* loss of one O atom from adsorbed CHCHO to the Cu(111) surface, leaving C2H2* and O*: optB88-vdW//rev-vdW-DF2 (remark: not checked against measurements) reaction energy (each species adsorbed separately) 0.61 eV
* hydrogen-terminated Ge(111) surface, reaction SiHSiH3(g) + H* → SiH2(SiH3)* (insertion in a surface bond) at a surface Ge atom, 1.25 nm² cell: r2SCAN+rVV10 (remark: not checked against measurements; a structure isn't fully relaxed) reaction energy (from the separated reactants to the product) -3.14 eV
* amorphous Si2N2O with 1.7 NH2, 3.4 OH and 3.4 NH per nm², reaction O-H* + BCl3 → O-BCl2* + HCl, 1.18 nm² cell: rev-vdW-DF2//r2SCAN+rVV10 (remark: not checked against measurements; its edge-sharing tetrahedra may be unusually reactive; one patch of a glass that a learned potential made; the adsorbed by-product has given its proton to another atom; the slab has a lower form) reaction energy (from the separated reactants to the adsorbed products) -1.42 eV, desorption energy of the gaseous product 0.67 eV
* H-elimination step cyclo[C(C)CHCHCHCH]* → cyclo[C(C)CCHCHCH]* + H* on an Ru(0001) slab: rev-vdW-DF2 (remark: not checked against measurements) reaction energy (each species adsorbed separately) 0.26 eV
* CH2* dissociation to CH* + H* over Si-precovered, Si-terminated CoSi2(111) (16.1 adatoms/nm²), 1.12 nm² cell: RPBE//rev-vdW-DF2 (remark: not checked against measurements) reaction energy (each species adsorbed separately) 0.70 eV
* H loss from adsorbed Mo(NH)I to give MoNI* and H* on β-Mo2N(001) with Mo/N termination: r2SCAN+rVV10//rev-vdW-DF2 (remark: this method puts whole depositions too far uphill; the program warned about an electronic state) reaction energy (each species adsorbed separately) -0.06 eV
* CH2NH* → CH2* + NH* on Ni-terminated δ-Ni2Si(100) (lattice parameters b < a < c): RPBE//rev-vdW-DF2 (remark: not checked against measurements) reaction energy (each species adsorbed separately) 0.25 eV
* CH3F(a) → CH3(a) + F(a) on the Si-terminated (10-12) face of TaSi2: RPBE//rev-vdW-DF2 (remark: not checked against measurements) reaction energy (each species adsorbed separately) -1.83 eV
* MoI2(ads) → MoI(ads) + I(ads) on Mo(110) at a N precoverage of 10.7 nm⁻², 1.12 nm² cell: optB88-vdW//rev-vdW-DF2 (remark: this method puts whole depositions too far uphill; the surface itself rearranges; the layer rearranges into a lower form than its reference; the layer has a lower arrangement that the search missed) reaction energy (each species adsorbed separately) -0.08 eV
* β-Si3N4(0001) with 6.0 OH and 6.0 NH per nm², reaction N-H* + Hf(OiPr)4 → N-Hf(OiPr)3* + iPrOH (Hf(OiPr)4 = tetraisopropoxohafnium), 1.50 nm² cell: ωB97M-V//r2SCAN+rVV10 (remark: not checked against measurements; the slab has a lower form) reaction energy (from the separated reactants to the adsorbed products) -1.20 eV, reaction energy (from the separated reactants to the separated products) -0.63 eV, reaction energy (from the separated reactants to the separated products, with the surface annealed) -0.73 eV, desorption energy of the gaseous product 0.57 eV
* the reaction cyclo[C(CH3)CH2CH2CH2CH2]* → cyclo[C(CH3)CH2CH2CH2CH]* + H* on Al/Sc-terminated Al3Sc(111): rev-vdW-DF2 (remark: not checked against measurements) reaction energy (each species adsorbed separately) -0.12 eV
* ScF3(100) at its fivefold site, ligand transfer F* + AlCl(CH3)2 → CH3* + AlFCl(CH3), which hands CH3 to a top Sc atom (originally bonded to 5 F), 1.62 nm² cell: r2SCAN+rVV10 (remark: not checked against measurements; the product has a lower form) reaction energy (from the separated reactants to the separated products) 1.29 eV, desorption energy of the gaseous product 3.08 eV
* a-HfO2 (6.7 OH/nm²), reaction RuCp2 → Ru(C5H5)* + C5H5* (RuCp2 = bis(cyclopentadienyl)ruthenium), 1.19 nm² cell: r2SCAN+rVV10 (remark: not checked against measurements; one patch of a glass that a learned potential made) reaction energy (from the separated reactants to the adsorbed products) 0.93 eV
* the reaction BBB* → B2* + B* on Si-terminated C54-TiSi2(111): optB88-vdW//rev-vdW-DF2 (remark: not checked against measurements; the surface itself rearranges) reaction energy (each species adsorbed separately) -0.28 eV
* w-CoO(0001) with a bridging OH density of 5.7 × 10¹⁴ cm⁻² (Co native oxide model), reaction O-H* + Hf(NMe2)4 → O-Hf(NMe2)3* + HNMe2 (Hf(NMe2)4 = tetrakis(dimethylamido)hafnium) at a full inhibitor layer of aniline (bound by aniline + OH* → C6H6N* + H2O; 3.6 per nm²), less one molecule per cell,, 1.40 nm² cell: r2SCAN+rVV10 (remark: not checked against measurements; other bonds change too; the reference layer relaxed to a lower form) reaction energy (from the separated reactants to the adsorbed products) -0.92 eV, reaction energy (from the separated reactants to the separated products) -1.15 eV
* CHNH2* → NH2* + CH* on Ni(111): r2SCAN+rVV10//rev-vdW-DF2 (remark: not checked against measurements) reaction energy (each species adsorbed separately) -0.50 eV